Calculated properties

Compound, Symmetry, System, Method, Remark, Result
p(2×2) asymmetric-dimer phase of clean Si0.5Ge0.5(100), -, "surface Si atom (bonded to 2 Si and Ge, and to F of the adsorbate; 0.5 Å below the adsorbate-free surface's top heavy atom) beside reacted SF6 (split into F3S (on Ge), F (on Ge) and 2 × F (on Si)), surface coverage 0.82 nm⁻²", r2SCAN on r2SCAN+rVV10 geometries, one random arrangement of the alloy; other products may be lower, "initial-state Bader charge of Si (no core hole) 0.92 e; final-state Bader charge of Si, including the core-hole charge -0.03 e"
Ga3AlP4, P-43m, "Cr on Al's site, an ordered alloy", r²SCAN, -, "net atomic charge of Cr from Bader analysis, defect charge state +1 1.13 e; net atomic charge of Cr from Bader analysis, defect charge state 0 1.12 e; net atomic charge of Cr from Bader analysis, defect charge state -1 1.02 e; net atomic charge of Cr from Bader analysis, defect charge state -2 0.85 e"